With r2SCAN+rVV10, we obtain for RbCeCdTe3 (Cmcm) a nearest neighbours (Cd–Te) of 2.80 Å, a nearest neighbours (Ce–Te) of 3.21 Å and a nearest neighbours (Rb–Te) of 3.66 Å.
Calculations on Ca3Mg4Ge4 (Immm) with r²SCAN yield a mean Bader charge (Ca) of 1.36 e, a mean Bader charge (Mg) of 1.49 e and a mean Bader charge (Ge) of -2.51 e.
With r2SCAN+U, we obtain for Cu2(AsO4)Cl (P21/m) a mean Bader charge (Cu) of 1.25 e, a mean Bader charge (As) of 2.84 e, a mean Bader charge (O) of -1.19 e and a mean Bader charge (Cl) of -0.58 e.
With r²SCAN, we obtain for GaNbS2 (P-6m2) a volume of 19.7 Å³ per atom.
With r²SCAN, we obtain for Au3In2 (P-3m1) a width of hyperbolic range of 0.00 eV and a mean interband ε2 from 800 to 2500 nm of 42.
Calculations on Ba2AuZnN (P2_1/m) with r2SCAN+rVV10 yield a states at the Fermi level per eV per atom of its element (Ba 5d) of 0.68, a states at the Fermi level per eV per atom of its element (Au 5d) of 0.044, a states at the Fermi level per eV per atom of its element (Zn 3d) of 0.023 and a states at the Fermi level per eV per atom of its element (N 2p) of 0.30.
Calculations on Cs3Cd2Br2Cl5 (I4/mmm) with r2SCAN+rVV10 shifted to the HSE06 gap yield a refractive index at 589 nm (across c) of 1.80 and a refractive index at 589 nm (along c) of 1.82.
Calculations on Ni5PtZn6 (Cmmm) with r²SCAN yield an electrons per atom (filled shells, Ni 3d) of 9.1, a band centre from the Fermi level (filled shells, Ni 3d) of -1.69 eV, an electrons per atom (filled shells, Pt 5d) of 9.3, a band centre from the Fermi level (filled shells, Pt 5d) of -3.76 eV, an electrons per atom (filled shells, Zn 3d) of 10 and a band centre from the Fermi level (filled shells, Zn 3d) of -7.44 eV.
Calculations on Nb2PdIn (Pmma) with r²SCAN yield a formation energy of -0.32 eV per atom.
With r2SCAN+rVV10, we obtain for Ba2GdGaS5 (P-1) a band centre from the valence band top (filled shells, Ga 4s) of -7.52 eV, an electrons per atom (filled shells, Ga 4p) of 1.8, an electrons per atom (filled shells, S 3p) of 5.0 and a band centre from the valence band top (filled shells, S 3p) of -1.56 eV.
Calculations on Sr4Mg3 (I4/mmm) with r²SCAN yield a permittivity at 633 nm (ε1) of -9.4 and a permittivity at 633 nm (ε2) of 8.1.
Calculations on La3Au7Ga4 (C2/m) with r²SCAN yield a states at Fermi level with spin-orbit coupling of 0.55 per eV per atom.
Calculations on ScRuPdAl (P4mm) with r²SCAN yield a field gradient Vzz (Al) of -0.23 ×10²¹ V/m², a field gradient's asymmetry (Al) of 0.00, a quadrupole coupling size (Al) of 0.833 MHz and a highest NQR line (Al) of 0.250 MHz.
Calculations on Na2Ca4ZrNbSi4O17F (P2_1) with HSE06 yield a calculated least direct gap of 5.72 eV and a calculated band gap with spin-orbit coupling of 5.71 eV.
Calculations on PdCu4 (P4_2/m) with r²SCAN yield a field gradient Vzz (Pd) of 1.57 ×10²¹ V/m², a field gradient's asymmetry (Pd) of 0.94, a quadrupole coupling size (Pd) of 25.0 MHz and a highest NQR line (Pd) of 6.69 MHz.
With r²SCAN, we obtain for Ca2Ni4AlSn3 (P-4m2) a unscreened plasma energy of free electrons of 4.67 eV, a least unscreened plasma energy over polarisations of 3.95 eV, a lowest plasmon of 14.11 eV, a plasmonic quality −ε1/ε2 at 633 nm of 0.36, a sunlight absorbed by an opaque piece of 36 % and a daylight through a 10 nm film of 37 %.